{"formula": "chalcopyrite cadmium tin diarsenide", "sg": "I-42d, #122", "case": "neutral As-on-Sn antisite defect, 32-atom simulation cell", "xc": "DFT (PBEsol)", "calculated HOMO-LUMO energy gap ΔEHL [eV]": 0.000}
{"formula": "γ-InSe", "sg": "R3m", "case": "Sn substituting for In (site 1 of 2), 1 in 14", "xc": "PBE+D3", "calculated HOMO-LUMO energy gap ΔEHL [eV]": 0.000}
{"formula": "4H-germanium", "case": "substitutional Sb impurity (site 2 of 2), site fraction 1/32", "xc": "DFT-LDA", "calculated HOMO-LUMO energy gap ΔEHL [eV]": 0.000}
{"formula": "Ba2SrCdGe4Si", "sg": "Cm, #8", "case": "neutral vacancy on the Ge sublattice (next to 1 Cd and 2 Ge), 27-atom simulation cell", "xc": "PBE+D3", "calculated HOMO-LUMO energy gap ΔEHL [eV]": 0.000}
{"formula": "Ge2SiN4", "sg": "P21/m, #11", "case": "C at the N position (site 3 of 4), site fraction 1/16", "xc": "HSE06@PBE", "calculated HOMO-LUMO energy gap ΔEHL [eV]": 1.876, "total spin moment ms of the cell [Bohr magnetons]": 1, "largest local magnetic moment (spin contribution) [Bohr magnetons]": 0.239}
{"formula": "In6PAs3Sb2", "sg": "P3m1, #156", "xc": "HSE06 hybrid DFT", "calculated HOMO-LUMO energy gap ΔEHL [eV]": 0.120}
{"formula": "Ge2Si", "sg": "P21/m", "case": "B substituting for Si, 1 in 8", "xc": "rVV10", "calculated HOMO-LUMO energy gap ΔEHL [eV]": 0.000}
{"formula": "In3Ga5Te3Se5", "sg": "P3m1, #156", "case": "neutral vacancy on the Se sublattice (site 1 of 5), 48-atom simulation cell", "xc": "PBE+D3(BJ)", "calculated HOMO-LUMO energy gap ΔEHL [eV]": 0.000}